Simulation summary

VZrP(100) surface in Pnma, t_film = 9.8 Å / revPBE / work function Φ: 4.14 eV
ZnMn(110) surface in Pm-3m, t_film = 10.4 Å / WC / work function Φ: 4.74 eV